Simulation summary

| Compound | Space group | Case | Functional | Remark | Average electron effective mass [m_0] | experiment |
|---|---|---|---|---|---|---|
| Pb2MoWO8 | I-4 | - | GGA-PBE | - | 1.20 | - |
| Al2PAs | Cm | - | r²SCAN | doubtful | 0.32 | - |
| 3R-MoS2 | R3m | - | r2SCAN+rVV10 | - | 0.60 | MoS2 (P63/mmc): electron mass 0.85 m_e (approximate, electron-doped surface layer, density of order 1e13 cm-2, ARPES) |
| TaSbO5 | Cc | - | mBJ | - | 0.74 | - |
| SnGe3Se4 | P21/m | sheet, 1 layer | LDA | - | 0.18 | - |
| Hf3S4Se2 | Cm | sheet, 2 layers | GGA-PBE | doubtful | 0.39 | - |
| Al4P3As | R3m | - | PBE+D3(BJ) | - | 0.33 | - |
| Li4Zn4As3P | P-43m | - | GGA-PBE | - | 0.06 | - |
| Mg3ZnSi4N8 | P1 | - | GGA-PBEsol | - | 0.35 | - |
| Cd4Zn4S6TeSe | Fmm2 | - | GGA-PBE | - | 0.11 | - |
| InGa2Al3P3As3 | Cm | - | PBEsol+D3(BJ) | - | 0.11 | - |
| Mg2CdZnO4 | R-3m | - | PBE+D3(BJ) | - | 0.25 | - |
| Zr2SiGeO8 | Pmmm | - | GGA-PBEsol | - | 0.38 | - |
| MgPbHfTiO6 | R3m | - | mBJ | doubtful | 2.62 | - |
| Y2ScGaAlN5 | Cm | - | GGA-PBEsol | - | 0.36 | - |
| Sb8Se5S7 | Pm | - | r2SCAN+rVV10 | - | 0.37 | - |
| HgZnS2 | R3m | - | GGA-PBEsol | - | 0.06 | - |
| Cd6SeS5 | P31m | - | GGA-PBEsol | - | 0.11 | - |
| PbSn3O4 | Amm2 | two-dimensional (2D) nanosheet, 2 layers thick | LDA | - | 0.36 | - |
| Sn2Ge3Se2S3 | Cm | - | revTPSS | doubtful: the gap is so narrow that the bands may be inverted | 0.22 | - |
| Ge2BiSb3Te8 | Pm | - | rev-vdW-DF2 | doubtful: the gap is so narrow that the bands may be inverted | 0.12 | - |
| CsKAgBiI6 | F-43m | - | GGA-PBEsol | - | 0.20 | - |
| BN | P-6m2 | two-dimensional (2D) nanosheet, 1L | GGA-PBEsol | - | 0.93 | - |
| Mg3Zn3TeSe5 | P31m | - | GGA-PBEsol | - | 0.12 | - |